Task: estimate the HSE06 hybrid DFT result for interstitial Si diffusion in ordered crystalline ZnGaInO4 (space group P2/m, No. 10) (net charge +4) (remark: In r2SCAN a form with the displaced host atom further from the guest, or the host further rearranged, lies up to 0.4 eV below the lowest compact form).
Answer: [0 1 0] migration barrier 1.93 eV

Task: estimate the r2SCAN meta-GGA result for interstitial Zn diffusion in orthorhombic Si2N2O (space group Cmc21, No. 36) (doubly positive).
Answer: [0 0 1] migration barrier 0.64 eV

Q: What does HSE06 on a learned potential's paths give for interstitial As diffusion in orthorhombic Sn2Sr5As6 (space group Pbam, No. 55) (path: the easiest)?
A: The diffusion energy barrier is 0.93 eV.

Task: estimate the CCSD(T) embedded in RPA+ result for interstitial Pt diffusion in 4H-SiC (doubly positive) (remark: this method missed its lab check).
Answer: migration energy barrier Em within the (0 0 1) plane 1.71 eV

Task: estimate the HSE06 hybrid DFT result for interstitial vanadium diffusion in tetragonal TiSrO3 (space group I4/mcm, No. 140) (net charge +5).
Answer: migration energy (Em) for three-dimensional transport 2.09 eV

Q: What does r2SCAN meta-GGA give for diffusion of the B_Ga-Vac_Ga complex in zinc-blende GaAs (triply negative) (remark: this method missed its lab check)?
A: The migration energy barrier for 3D percolation is 2.94 eV.

Q: What does r2SCAN on a learned potential's paths give for Sr vacancy migration in scheelite WSrO4 (space group I41/a, No. 88) (ion charge: 2, path: the easiest)?
A: The diffusion energy barrier is 1.82 eV.

Task: estimate the HSE06 on a learned potential's paths result for interstitial Ti diffusion in tetragonal TiGeO4 (space group I-4m2, No. 119) (ion charge: 4, path: the easiest).
Answer: diffusion energy barrier 2.05 eV

Q: What does RPA+ on r2SCAN's orbitals give for Cu migration by the interstitial mechanism in In2O3 (bixbyite, charge +1) (remark: this method missed its lab check)?
A: The migration energy barrier for 3D percolation is 0.34 eV.

Q: What does CCSD(T) embedded in RPA+ give for interstitial Co diffusion in diamond-cubic C (net charge 0, unpaired electrons: 1)?
A: The migration energy barrier for 3D percolation is 0.41 eV.

Q: What does r2SCAN meta-GGA give for interstitial S diffusion in hexagonal La2O3 (space group P-3m1, No. 164) (doubly positive)?
A: The 2D migration barrier in the (0 0 1) plane is 1.24 eV and the three-dimensional diffusion barrier (upper limit) is 1.41 eV.

Task: estimate the HSE06 hybrid DFT result for interstitial Zr diffusion in zinc-blende ZnSe (space group F-43m, No. 216) (singly positive, unpaired electrons: 3) (remark: The search reached its limit of time before it had tried every likely hop, so a lower path is likelier than usual; If the spin changes on the way, to 1 unpaired electrons, the barrier in r2SCAN could be as low as 0.78 eV).
Answer: migration energy (Em) for three-dimensional transport 1.72 eV